compound; space group; case; functional; remark; result
lead zirconate titanate 50/50; No. 160; yttrium-on-lead substitution, site 3a, first coordination shell 9 × O, average site–O distance 2.77 Å; r2SCAN; this charge state isn't settled; "r_min(Y–O), charge state q = 0 2.32 Å; magnitude of the Y displacement from its lattice site for defect charge 0 0.11 Å"
quartz-type germanium(IV) oxide; -; yttrium-on-germanium substitution; r2SCAN; -; "r_min(Y–O), charge state q = -1 2.12 Å; magnitude of the Y displacement from its lattice site for defect charge -1 0.27 Å"